Calculated properties

TaMo3 [Fm-3m]; EAM (force field); average volume per atom: 16.1 Å^3/atom
(100)-oriented MoGaAs surface [I4mm, #107], 4.9 Å film; GGA-PBEsol; γ_surf: 1.79 J m-2
LiCl [Immm, #71], neutral chlorine vacancy, under -2% of biaxial strain in the (110) plane, 32-atom cell; WC; M_tot per cell: 1 μB; maximum site-projected spin moment: 0.125 μB
Ti3AlC2 MAX phase, zirconium dopant on a titanium site (3-fold site), 1 in 24; GGA-PBEsol; substitutional energy: 0.43 eV
(100)-oriented PbSn4Se5 surface [I4/mmm, #139], 8.5 Å film; GGA-PBEsol; theoretical bandgap: 0.65 eV
Li4CdP2 [R-3m, #166]; BLYP; B0: 30 GPa
SnSiO4 [C2, #5]; r2SCAN meta-GGA; Sn–neighbour distance averaged over the 4 closest atoms: 1.947 angstrom
(11-20)-oriented TiClF surface [P63/mmc, #194], 4.0 Å film; GGA-PBEsol (remark: doubtful: it includes the strain energy of another functional's geometry); γ_surf: 0.19 J m-2
(010)-oriented AlInGa4P4As2 surface [Cm, #8], 17.8 Å film; PBE+D3(BJ); ionization potential: 5.18 eV
Au8PbGe3 [P-4m2, #115]; r2SCAN meta-GGA; E_f: 0.21 eV/atom
(110)-oriented chalcopyrite MgSiAs2 surface [I-42d, #122], 6.3 Å film; r²SCAN+rVV10; E_vac − E_CBM: 4.68 eV
Ni2TlS2, slab model of the (101) surface, about 7 Å thick, with O for the outermost S; GGA-PBEsol; magnetization M: 0.11 μB/atom